crystal, space group, system, functional, result
cubic Ni₇Sb, "Fm3̄m, No. 225", -, DFT-LDA, electronic density of states near the Fermi level (within about 0.2 eV) 1.438 states/eV per atom; spin polarisation near the Fermi level -49.02 %; maximum local spin moment 0.472 μ_B
CaMgAuSi2, I-4m2, on the lattice of SrMgAuSi2, MACE-MPA-0 (machine-learned potential), C44 28.59 GPa; Voigt-Reuss-Hill Poisson ratio ν_VRH 0.266; aggregate compressional wave velocity VP 4.232 km s⁻¹; polycrystalline shear wave velocity 2.389 km s⁻¹; θD from elastic constants 287.8 K
wurtzite germanium carbide, "P6₃mc, No. 186", -1.5% biaxial strain in the (0001) plane, DFT (PBEsol), cell length a 3.169 Å; lattice constant c 5.312 Å; D_calc 6.084 g cm⁻³; nearest-neighbor distance averaged over all atoms 1.951 Å; shortest C–neighbor distance in the first coordination shell 1.951 Å; longest C bond length in the first coordination shell 1.979 Å
trigonal CdZn₇S₆Se₂, "P3m1, No. 156", -, MACE-MPA-0 (machine-learned potential), C44 22.94 GPa; Voigt-Reuss-Hill Poisson ratio ν_VRH 0.312; aggregate compressional wave velocity VP 4.752 km s⁻¹; polycrystalline shear wave velocity 2.482 km s⁻¹; θD from elastic constants 296.1 K